Simulation summary

| formula | space group | case | theory | net magnetic moment μ [μ_B/atom] |
|---|---|---|---|---|
| CsCrCl3 | P63/mmc | - | HSE06 | 0.80 |
| Ga4FeAgSe8 | C2 | applied [010]–[100] shear of +6.75% | PBE | 0.29 |